DFT results

r2SCAN+U gives RbMnNpO6 (rubidium manganese neptunium oxide) (space group #149) a mean Mn spin magnetic moment including the spin polarization it induces of 3 Bohr magnetons. r²SCAN gives SrMoCoP2 (strontium molybdenum cobalt phosphide) (space group #119) (remark: With all its spins parallel, the crystal lies 22 meV per spin above this order in r2SCAN, which is far more than in the model. So its spins don't follow the model, and none of these values can be relied on) a mean Co spin magnetic moment including the spin polarization it induces of 1.34 Bohr magnetons.